First-principles data

When rhombohedral La$_2$GaNiO$_6$ (R$\bar{3}$, no. 148) is calculated with PET-OMat-S (machine-learned potential), the lowest q = 0 optical phonon frequency ν$_{opt}$ (minus sign if imaginary) is 50.12 cm-1.
We ran HSE06 on orthorhombic ruthenium diboride ((100) in-plane biaxial strain of -0.5%) and found that its lowest q = 0 optical phonon frequency ν$_{opt}$ (minus sign if imaginary) is 150.5 cm-1.
We ran r²SCAN on tetragonal BaPtAl$_3$ (I4mm, no. 107) and found that its lowest q = 0 optical phonon frequency ν$_{opt}$ (minus sign if imaginary) is 86.76 cm-1.
We ran MACE-MPA-0 (machine-learned potential) on monoclinic KNaTl$_2$Cl$_4$ (P2/m, no. 10) and found that its lowest q = 0 optical phonon frequency ν$_{opt}$ (minus sign if imaginary) is 20.43 cm-1.
When cubic TiNbMoCu (F$\bar{4}$3m, no. 216) ((001) in-plane biaxial strain of -1%) is calculated with HSE06, the lowest q = 0 optical phonon frequency ν$_{opt}$ (minus sign if imaginary) is 172.1 cm-1.
We ran r²SCAN on hexagonal AuZn (P$\bar{6}$m2, no. 187) and found that its lowest q = 0 optical phonon frequency ν$_{opt}$ (minus sign if imaginary) is 139.5 cm-1.
We ran PET-OMat-S (machine-learned potential) on tetragonal NiCuIn$_4$ (P4/mmm, no. 123) (lattice fixed to that of NiAgIn$_4$) and found that its lowest q = 0 optical phonon frequency ν$_{opt}$ (minus sign if imaginary) is 39.29 cm-1.
When tetragonal K$_2$MnCl$_4$Br$_2$ (I4/mmm, no. 139) is calculated with HSE06, the lowest q = 0 optical phonon frequency ν$_{opt}$ (minus sign if imaginary) is -30.89 cm-1.
We ran r²SCAN on tetragonal CdZnGe$_2$Bi$_4$ (I$\bar{4}$, no. 82) ((001) in-plane biaxial strain of -3%) and found that its lowest q = 0 optical phonon frequency ν$_{opt}$ (minus sign if imaginary) is 21.15 cm-1.
We ran HSE06 on tetragonal ZrV$_2$CuN (P4/mmm, no. 123) (lattice fixed to that of ZrTi$_2$CuN) and found that its lowest q = 0 optical phonon frequency ν$_{opt}$ (minus sign if imaginary) is 90.75 cm-1.
We ran HSE06 on Ti3Co (Immm) (+3% shear strain between [100] and [001]) and found that its lowest q = 0 optical phonon frequency ν$_{opt}$ (minus sign if imaginary) is 156.7 cm-1.
We ran GGA-PBEsol on trigonal Ga$_2$AlN$_2$As (P3m1, no. 156) and found that its lowest q = 0 optical phonon frequency ν$_{opt}$ (minus sign if imaginary) is 58.55 cm-1, its phonon-limited basal-plane resistivity at 300 K is 58.38 micro-ohm cm, its c-axis resistivity due to electron-phonon scattering at 300 K is 72.20 micro-ohm cm, its λ$_e$-ph is 0.669 and its conduction-electron mean free path at 300 K is 4.615 nm.
When orthorhombic MnNi$_5$ (Cmmm, no. 65) (applied [100]–[010] shear of +3.38%) is calculated with r²SCAN, the lowest q = 0 optical phonon frequency ν$_{opt}$ (minus sign if imaginary) is 185.5 cm-1.
When orthorhombic ScW$_5$ (Cmmm, no. 65) is calculated with GGA-PBEsol, the lowest q = 0 optical phonon frequency ν$_{opt}$ (minus sign if imaginary) is 142.6 cm-1.
When monoclinic BaPbMgO$_2$Br$_2$ (Cm, no. 8) is calculated with GGA-PBEsol, the lowest q = 0 optical phonon frequency ν$_{opt}$ (minus sign if imaginary) is 63.31 cm-1, the mean high-frequency relative permittivity is 4.402 and the isotropically averaged refractive index n(λ → ∞) is 2.098.
We ran r²SCAN on YZr2N3 (P-3m1) and found that its lowest q = 0 optical phonon frequency ν$_{opt}$ (minus sign if imaginary) is 138.6 cm-1.